DFT results

orthorhombic Ti2Sb2TeSe (Imm2, #44); WC (remark: doubtful: it includes the strain energy of another functional's geometry); E_mix (ref. TiSbTe and TiSbSe, both Immm): 20.36 meV per atom
monoclinic Ti4Sb4TeSe3 (C2, #5); SCAN+rVV10 (remark: doubtful: it includes the strain energy of another functional's geometry); E_mix (ref. TiSbTe and TiSbSe, both Immm): 12.83 meV per atom